First-principles data

amorphous SiN:H network in which H makes up 20% of the atoms (Si44N62H26 cell), one NO molecule, at the bottleneck found in one amorphous cell, encircled by 9 Si and 9 N atoms, centered 1.69 Å from the closest unperturbed network atom, O and H making the closest contact at 1.93 Å; PBE0-D3(BJ) on r2SCAN+rVV10 geometries (remark: not checked against measurements; the glass is a bond-switching model; the search can miss sites where the gas takes an electron or reacts; for the intact gas, which may also react with the glass; a lower site may be missing); percolation barrier for diffusion through the glass, measured from the deepest site 1.08 eV
hydrogenated amorphous silicon carbonitride (SiCN:H) with 21% H (modelled as Si46N32C26H28), one N2 molecule; r2SCAN on r2SCAN+rVV10 geometries (remark: not checked against measurements; the glass is a bond-switching model; for the intact gas, which may also react with the glass; may be too low, as a cell with no path isn't counted; in some cells the gas only turns or shifts at the saddle, or the gas is partly an ion, which semilocal DFT favours, or counted from a lower form of the glass, or the top is approximate, as no saddle converged); energy barrier for diffusion along the easiest path through the glass (highest point minus lowest-energy site, median of 4 supercells) 2.07 eV
organosilicate glass (SiCOH) with CH3/Si = 2/3 (Si27C18O45H54 model), one NO molecule, at one supercell's bottleneck, with a closest O–H contact of 2.51 Å and its centre 1.74 Å from the nearest atom of the empty host; rev-vdW-DF2 on r2SCAN+rVV10 geometries (remark: not checked against measurements; the glass is a bond-switching model; the search can miss sites where the gas takes an electron or reacts; what the saddle joins is unconfirmed; a structure isn't fully relaxed; the top is approximate, as no saddle converged); percolation barrier for diffusion through the glass, measured from the deepest site 0.20 eV
amorphous SiBCN with 8 at.% H (Si28B24N54C8H10 model), one Kr atom; r2SCAN on r2SCAN+rVV10 geometries (remark: not checked against measurements; the glass is a bond-switching model; in some cells counted from a lower form of the glass); energy barrier for diffusion along the easiest path through the glass (highest point minus lowest-energy site, median of 5 supercells) 2.50 eV